DFT results

Task: estimate the transition-state theory on r2SCAN+rVV10 result for the reaction Ge2H6(g) → GeH3* + GeH3* (dissociative adsorption; the two halves go to facing atoms of two dimer rows) at whichever two nearby dimer atoms give the lowest path (bare Si and bare Si) on clean Si(001)-2×1 at an in-plane strain of +1.5% (A = 2.44 nm² per surface cell) (remark: this method missed its lab check on barriers; a barrierless path may exist; a spin crossing wasn't calculated; the path was followed in a higher electronic state).
Answer: lg(r/s⁻¹) per free surface site, gas → TS, 1 Torr, 400 °C 2.1, lg(r/s⁻¹) per free surface site, gas → TS, 1 Torr, 600 °C 2.2, lg(r/s⁻¹) per free surface site, gas → TS, 1 Torr, 800 °C 2.3, lg(r/s⁻¹) per free surface site, gas → TS, 1 Torr, 1000 °C 2.4, log10[k(400 °C)/s⁻¹], starting from the adsorbed state 9.2 and log10[k(600 °C)/s⁻¹], starting from the adsorbed state 10.0

Task: estimate the transition-state theory on HSE06-D3(BJ)//r2SCAN+rVV10 with a ωB97M-V cluster correction result for the etch step (*O)SiF3 + COF2(g) → *OCOF + SiF4(g) (COF2 breaking the last Si-O back bond; once the site has reacted with 1 HF) on α-quartz SiO2(0001) with 9.7 F per nm² (1.44 nm² cell) (remark: r2SCAN+rVV10 missed its lab check on barriers).
Answer: common logarithm of the rate in s⁻¹ per empty site for crossing the barrier from the gas at 1 Torr and 25 °C -43.0, common logarithm of the rate in s⁻¹ per empty site for crossing the barrier from the gas at 1 Torr and 250 °C -25.0, common logarithm of the rate in s⁻¹ per empty site for crossing the barrier from the gas at 1 Torr and 600 °C -15.2, log base 10 of the per-second reaction rate constant of the adsorbed species at 25 °C -35.2 and log base 10 of the per-second reaction rate constant of the adsorbed species at 250 °C -16.1